DFT results

Compound, Space group, Functional, Remark, net magnetization [μ_B/atom]
La3FeO6, Cmc21, r2SCAN+U, -, 0.50
B8Rh18TiZn10, "P4/mbm, #127", r2SCAN, -, 0.00
Ag2Cs2Te4Zr, "C222, #21", HSE06+D3, -, 0.00
cubic perovskite BaNpO3, -, r2SCAN, the magnetic order is undecided, 0.00